Ag in place of one Mo atom in the top plane of the Mo(111) surface; RPBE on rescaled rev-vdW-DF2 geometries (remark: the same calculation in rev-vdW-DF2 missed its lab check on pure metals); Ag-for-Mo substitution energy vs. solid silver and molybdenum -0.25 eV; segregation energy E_seg with respect to the same type of site at a depth of 5.2 Å (negative if this site is favoured) -2.52 eV
HfZrO4 (Pc), Y on Zr's site next to interstitial H, net spin 1 μB at charge -1 and 0 μB at charge -2, in a metastable form at charge -2; HSE06 (remark: one charge is never the lowest (negative U); such values missed their lab check); Franck–Condon energy E_FC in final charge state -1, from the ground-state geometry of initial charge state -2 2.15 eV
reaction 1/2 [CoCl2]2(g) + 5/2 SiH4(g) → CoSi2(s) + 1/2 SiCl4(g) + 5 H2(g); optB88-vdW//rev-vdW-DF2 (remark: this method missed its lab check, putting depositions too far uphill); electronic contribution to the reaction energy -3.64 eV; free energy of reaction, ΔG_r, at 200 °C and a partial pressure of 1 bar for each gas -4.69 eV; free energy of reaction, ΔG_r, at 300 °C and a partial pressure of 1 bar for each gas -4.89 eV; free energy of reaction, ΔG_r, at 400 °C and a partial pressure of 1 bar for each gas -5.09 eV
Hf1 Si2 (Cmcm, no. 63), complex of O at an interstitial site and a Hf vacancy; r²SCAN + defect scattering theory (remark: not checked against measurements; another form may be the real one; another form has nearly the same energy); direction-averaged residual resistivity per atomic percent in the dilute limit 78.7 μΩ cm per at.%; a-axis residual resistivity per atomic percent in the dilute limit 58.2 μΩ cm per at.%; b-axis residual resistivity per atomic percent in the dilute limit 132 μΩ cm per at.%; c-axis residual resistivity per atomic percent in the dilute limit 46.3 μΩ cm per at.%
2H-MoS2 (P63/mmc, no. 194), complex of N replacing S and Ti replacing Mo, 2H polytype, at the measured lattice, charge -1, Cs symmetry, local vibrational mode: the highest of 5; r²SCAN; harmonic vibrational wavenumber 623 cm^-1; ν̃_harm (¹⁴N → ¹⁵N at the defect's N) 604 cm^-1
amorphous indium gallium zinc oxide with an atomic ratio of In:Ga:Zn = 2:3:1, O atom (neighbours Ga at 1.84 Å (which has 4 O), Ga at 1.87 Å (4 O), In at 2.17 Å (5 O); 2.86 Å from the defect) at an O vacancy (charge +2; the missing O was bonded to 2 Ga and 1 Zn; nearest metals Zn at 2.2 Å, In at 2.5 Å, Ga at 2.7 Å, Ga at 3.0 Å and Zn at 3.2 Å); LAK on r²SCAN geometries (remark: such values missed their lab check; a learned potential made the glass); nuclear quadrupole coupling constant C_Q of ¹⁷O 4.89 MHz; electric field gradient asymmetry parameter 0.42
monoclinic ZrO2 (P21/c, no. 14), Ru replacing Zr, charge +1, spin 3/2, about C1 symmetry, nucleus: Zr with 7 O at 2.05 to 2.33 Å, 3.37 Å from the atom with the most spin; r²SCAN on HSE06 geometries (remark: hardly checked against measurements for such a metal; the isotropic part lacks core polarization; in a test radical the isotropic part was over 25% off the all-electron value); ⁹¹Zr anisotropic hyperfine coupling constant b (A∥ = a + 2b) -0.65 MHz
MgZn7Se8 (F-43m), Bi on Mg's site, an ordered alloy; HSE06; ZPL energy for hole capture by the 0 charge state 2.18 eV; Franck–Condon shift for hole capture at charge 0 0.64 eV; ⟨ħω⟩ (h⁺ capture, initial q = 0) 14 meV; lower bound on the HR factor for hole capture at charge 0 46.0; classical activation energy for non-radiative capture of a hole by the defect with charge 0 0.93 eV; peak photon energy emitted if hole capture by the 0 charge state is radiative 1.54 eV
the transition state of the gas-phase protolysis MoO2(NH2)Br + NH3 → MoO2(NH2)2 + HBr, singlet path; ωB97X-D3(BJ); length of the forming H–Br bond 1.59 Å; Mayer bond order (MBO) of the H–Br bond being formed 0.70
alpha-Al2O3 (R-3c), Zn on Al's site, net spin 1 μB at charge 0 and 0 μB at charge -1; HISS; configuration coordinate displacement ΔQ for the 0/-1 transition 1.64 amu^½ Å; maximum ionic displacement between the 0 and -1 charge states 0.16 Å
a-InGaO (In:Ga = 3:1), O atom (of a hydroxyl; neighbours Ga at 1.94 Å (which has 4 O), In at 2.29 Å (5 O), In at 2.35 Å (6 O); H at 0.978 Å; 0.98 Å from the defect) at interstitial H (charge +1; as a hydroxyl; nearest metals Ga at 2.4 Å, In at 2.6 Å, In at 2.7 Å, In at 3.4 Å and In at 3.6 Å); r²SCAN with a full core hole (remark: such values missed their lab check; a learned potential made the glass); E_onset(with defect) − E_onset(without defect) for the same atom's O K-edge absorption 2.09 eV; O K-edge XAS spectral centroid relative to that of the same atom in the absence of the defect 0.86 eV
wurtzite GaN (P63mc, no. 186), complex of Be replacing Ga and a Ga vacancy, energetically preferred configuration in each charge state; r²SCAN (remark: the spin is unsure; not checked against measurements); defect relaxation volume in charge state -1 at E_F = E_VBM -4.4 Å3; relaxation volume (charge state -1, electron reservoir at the CBM) -10.1 Å3; dE_f/dε_∥ ((001) biaxial strain, tension positive, charge state -1, E_F = E_VBM) 100 meV/%; dE_f/dε for uniaxial stress ∥ [100] (ε > 0 in tension, q = -1, E_F = E_VBM, min. over orientations) 16 meV/%; maximum strain derivative of the defect formation energy over orientations, uniaxial tension along [100], charge state -1, Fermi level at the VBM 50 meV/%
the aqueous oxidation of the Ga-Sb bond of Ga(OH)2(H2O)-SbH2 (a cluster model of GaSb) by Br2, 3 further explicit waters, etchant at 1 mol/L, multistep oxidation; r²SCAN-D4/SMD//B3LYP-D4 (remark: this method missed its lab check; includes the metal's uptake of water; the metal may hold too few waters); relative free energy of intermediate 1 from the separated reactants, post oxidant splitting, bond intact and no new group except water on the metal, 25 °C -173.5 kJ mol⁻¹; ΔG of INT2 relative to the separated reactants (bond intact, oxidant cleaved, no new non-water ligand on the metal, 25 °C) -211.7 kJ mol⁻¹; product-complex free energy at 25 °C, referenced to the free reactants -272.4 kJ mol⁻¹
gaseous BH(tBu)2, name: bis(tert-butyl)borane; binary-encounter-Bethe (BEB) theory on Hartree-Fock orbitals with an ωB97M-V threshold (remark: not checked against measurements); electron collisional ionisation rate coefficient in a Maxwellian plasma with kT_e = 2 eV 3.5e-16 m³/s; electron collisional ionisation rate coefficient in a Maxwellian plasma with kT_e = 3 eV 3.4e-15 m³/s; electron collisional ionisation rate coefficient in a Maxwellian plasma with kT_e = 5 eV 2.5e-14 m³/s; electron collisional ionisation rate coefficient in a Maxwellian plasma with kT_e = 10 eV 1.5e-13 m³/s
C replacing O near the interface of an amorphous HfO2 layer on amorphous InGa3Zn2O8, 0.1 Å from interface 1 on the amorphous HfO2 side; TASK (remark: one site in one model; includes a wider rearrangement of the stack; its depth differs with its charge; the same calculation in HSE06 missed its lab check); E(+6/+2) − E_V, with E_V of amorphous InGa3Zn2O8 2.51 eV
layered hexagonal Zn0.67Mg0.33O with Ga donors on 4.17% of the cation sublattice and compensating metal-site vacancies on 2.08% of it, flat layers imposed, fully relaxed Zn29Mg16Ga2O48 supercell, one special quasi-random structure; HSE06 on r²SCAN+rVV10 geometries (remark: not checked against measurements); energy difference from the wurtzite phase, E − E_wurtzite 50.8 meV per formula unit
C1 W1 (P-6m2, no. 187), Cd diffusion by exchange with a vacancy, substitutional on the W site, paired with V_W; optB86b-vdW on r²SCAN geometries (remark: not checked against measurements; activation energies built on it missed their lab check); migration energy in the (001) plane 4.17 eV; upper-bound activation energy for migration in three dimensions 4.32 eV; energy of the highest solute–vacancy exchange transition state above the lowest-energy solute–vacancy pair 2.06 eV
C1 Si1 (P63mc, no. 186), C vacancy at the C-type core of the Frank partial of vacancy character, polytype 4H, Burgers vector b = 1/4[0001], line sense ⟨11-20⟩, fault lying in (0001), best core structure located, defects 12.3 Å apart along the core; dielectric-dependent r²SCAN hybrid on r²SCAN geometries (remark: the same calculation in r2SCAN missed its lab check in Si; may include the metastable core's own relaxation); segregation energy from the bulk (charge state +2) to the dislocation core (charge state 0), Fermi level at mid-gap, sign chosen so that positive means attraction 4.68 eV
monoclinic HfO2, Ni replacing Hf, defect charge -2, spin moment 2 μ_B, concentration 1·10²⁰ cm⁻³, neglecting scattering by free electrons and holes; HSE06 (partly with r²SCAN force constants) + T-matrix and Boltzmann transport (remark: the same calculation in r2SCAN missed its lab check on dopants that give free carriers; the defect's scattering is probably a little low; leaves out scattering by the defect's spin or reorientation; the host's anharmonic force constants fit less well than usual); average phonon-defect scattering rate at 1.5 THz due to force-constant changes only 7.7 ns⁻¹; average phonon-defect scattering rate at 2 THz due to force-constant changes only 80 ns⁻¹; average phonon-defect scattering rate at 3 THz due to force-constant changes only 70 ns⁻¹; average phonon-defect scattering rate at 4 THz due to force-constant changes only 60 ns⁻¹; average phonon-defect scattering rate at 6 THz due to force-constant changes only 79 ns⁻¹; average phonon-defect scattering rate at 8 THz due to force-constant changes only 80 ns⁻¹
ScN (Fm-3m), cleavage on the (211) plane, cut between atomic planes 0.92 Å apart, with Sc and N outermost on both sides; r²SCAN (remark: not checked against measurements; may depend on the slab's thickness); relaxed W_sep (1×1 cell, total for the two surfaces) 7.10 J m-2
bare Ir(111) facet, reaction CCTBA → CO* + C11H10Co2O5* (dissociative adsorption), 1.02 nm² surface cell; RPBE//r²SCAN+rVV10 (remark: r2SCAN+rVV10 missed its lab check on barriers; the saddle may be that of another motion); energy barrier measured from the adsorbed state 0.83 eV; relative energy of the transition state (zero = separated reactants) 1.49 eV; activation energy for the back reaction 1.70 eV; max(E_j − E_i) over all states i and later states j of the reaction path 1.49 eV
pre-reaction adduct of NiCl2 and N2O on the gas-phase oxygen-transfer pathway to NiOCl2 + N2, 2S+1 = 3; ωB97X-D3(BJ); S_rel (298 K, 1 bar, separated reactants as zero) -111.7 J/(mol K); Σq_Hirshfeld (atoms of reactant 1) -0.16 e; fragment spin population of reactant 1 1.96
surface reaction H2* + O* → OH* + H* on the Al/Ru-terminated RuAl(110) surface; optB88-vdW//rev-vdW-DF2 (remark: the same calculation in rev-vdW-DF2 missed its lab check; DFT didn't follow the whole path); activation energy E_a (reference: reactants adsorbed separately) 1.35 eV
decomposition of adsorbed Mo(cyclo[CCHCHCHCHCH])(C6H6) to adsorbed Mo(C6H6) and adsorbed cyclo[CCHCHCHCHCH] on the silicon-terminated (110) surface of Mo5Si3; optB88-vdW//rev-vdW-DF2 (remark: the same calculation in rev-vdW-DF2 missed its lab check); E_TS − E_IS, with the adsorbed reactant as initial state 0.74 eV
interstitial Pt atom in amorphous hydrogenated silicon nitride, a-SiN:H, containing 20 at.% H, charge q = +2, E_F − E_VBM = E_g/2, mean of the per-cell minimum-energy sites; PBEsol on r²SCAN geometries (remark: not checked against measurements; the glass is a bond-switching model; the glass settled further in some cells; charge or spin leaves the guest in some cells; an electronic state is unsure); E_sol (ref. bulk Pt) 3.27 eV; solution energy with a gas-phase Pt atom as reference -3.14 eV
Si0.5Ge0.5(100)-(2×1), with one F on each dimer atom, etch step (*Ge)GeF3 → *GeF + GeF2(g) (GeF2 leaving; once the site has reacted with 2 F2), 1.22 nm² cell; ωB97M-V//r²SCAN+rVV10 (remark: not checked against measurements; one random arrangement of the alloy; other bonds change too); energy change of the surface reaction up to the adsorbed products, without desorption 0.57 eV
nitrogen-containing SiO2 on the (001) surface of silicon, Si atom (bonded to 1 F at 1.61 Å and 3 Si at 2.33 to 2.37 Å; bonded to the added F; 0.6 Å into the Si from the interface) at a Si dangling bond (backed by three Si, a model of the Pb1 centre) with added F (charge 0; at the interface) in a stack; r²SCAN ΔSCF on HSE06 geometries (remark: atoms' shifts narrowly missed their lab check; one small model of the interface; the frozen core made Si's shifts 12% too large in test molecules); Si 2p chemical shift relative to the same atom in the absence of the defect 1.00 eV
ferroelectric LiNbO3 (R3c, no. 161), Pt replacing Nb; r²SCAN; QTAIM charge of the Pt atom with the defect in the +5 charge state 2.34 e; QTAIM charge of the Pt atom with the defect in the +4 charge state 2.22 e; QTAIM charge of the Pt atom with the defect in the +3 charge state 2.17 e; QTAIM charge of the Pt atom with the defect in the +2 charge state 2.13 e; QTAIM charge of the Pt atom with the defect in the +1 charge state 2.03 e; QTAIM charge of the Pt atom with the defect in the 0 charge state 1.89 e
near-interface La_Si in SiO2/4H-SiC (polar faces), in 4H-SiC, 0.9 Å from C-face SiO2/4H-SiC(000-1) interface 2, site coordinated by 4 C; TASK (remark: one site in one model; includes a wider rearrangement of the stack; not converged with the cell's size); effective correlation energy U_eff at charge state -1 1.61 eV
HCHO* → HCO* + H* on Ru(0001) precovered with 5.9 C2H5/nm², surface cell area 1.02 nm²; harmonic transition-state theory on optB88-vdW//rev-vdW-DF2 (remark: the same calculation in rev-vdW-DF2 missed its lab check on clean surfaces' barriers; the layer rearranges into a higher form than its reference, and a lower one may exist; an adsorbed state may be short-lived); lg(k_rev/s⁻¹) at 300 °C, site-normalised, unit coverages 9.0
Si_Ga near the Si3N4/GaN polar-face interfaces, 3.3 Å from the Si3N4/Ga-face GaN(0001) interface (interface 1), on the GaN side; HSE06 (remark: one site in one model; one charge is only metastable; this method missed its lab check); E_t − E_v (+1/0), GaN 3.39 eV; E_t − E_v (0/-1), GaN 3.49 eV
amorphous In2O3, In atom (with a share of the trapped electrons; neighbours O at 2.16, 2.22, 2.27 and 2.33 Å; nearest metal In at 2.83 Å; 3.34 Å from the defect) at interstitial H (charge -1; as a hydroxyl; nearest metals In at 2.5 Å, In at 2.6 Å, In at 2.8 Å, In at 2.8 Å and In at 3.0 Å); LAK ΔSCF on r²SCAN geometries (remark: not checked against measurements; a learned potential made the glass; it may ionize in a larger cell; metals trap two of the electrons, and in HSE06 such forms are almost never as stable as charge +1; includes a lasting rearrangement of the glass; without the cell's charged background, about 0.2 eV higher per unit of positive charge); E_B(In 3d) − ⟨E_B(In 3d, defect-free film)⟩ -0.33 eV